| Compound | System | Functional | Remark | Segregation energy from the film's middle (negative if favorable) [eV per Sn] |
|---|---|---|---|---|
| m-ZrO<sub>2</sub> (001) slab in vacuum (P21/c, 6 cation layers) | 2×1, bare, 1 Sn for Zr per cell (54 Å²), dopants in the topmost cation layer | r2SCAN on r2SCAN+rVV10 geometries | the same calculation in r2SCAN+rVV10 missed its lab check | -0.132 |